Calculated properties

crystal; symmetry; case; theory; average outward displacement of the defect's nearest neighbors [Å]; maximum change in position of a host atom [Å]
Ir₁₂TiHf₃; P4/mmm; neutral hafnium-site vacancy (site 2 of 2), 32 atoms/cell; r2SCAN meta-GGA; -0.096; 0.192